Q: What does r2SCAN give for ScTi2N3 (Immm)?
A: The elongation of the equilibrium shape is 1, the flatness of the equilibrium shape is 1, the share of the equilibrium shape on its main form of face is 67 %, the mean surface energy of the equilibrium shape is 1.446 J/m², the formation energy of a 5 nm particle is -1.872 eV per atom and the sphericity of the equilibrium shape is 0.81.

Q: What does HSE06 give for Ag2HgSiO4 (Fmm2)?
A: The theoretical least direct gap is 1.51 eV and the theoretical band gap with spin-orbit coupling is 1.09 eV.

Q: What does HSE06 give for CuPt-ordered GaAlAs2 (R3m)?
A: The theoretical least direct gap is 1.78 eV and the theoretical band gap with spin-orbit coupling is 1.67 eV.

Task: estimate the PBEsol result for LaNi3Cu2 (P6/mmm).
Answer: density 8.64 g/cm³, energy above competing phases -2 meV/atom and states at Fermi level 0.59 per eV per atom

Q: What does PET-OMATPES scaled to r2SCAN, in a cluster expansion on structures that the potential relaxed and DFT didn't give for Heusler Co2MnSb (Fm-3m) (pair: Co Mn)?
A: The share of antisites at 1000 K by a learned potential's cluster expansion, scaled to DFT is 0.0 % and the ordering energy by a learned potential's cluster expansion, scaled to DFT is 255 meV per atom.

Q: What does r2SCAN give for HfCu2Si2 (I4/mmm)?
A: The bulk modulus is 160 GPa.

Task: estimate the r2SCAN result for Sr6MnO8 (Fm-3m).
Answer: formation energy -2.78 eV per atom

Task: estimate the r2SCAN result for SrAg5(30-31) (P6/mmm).
Answer: surface energy 0.84 J/m²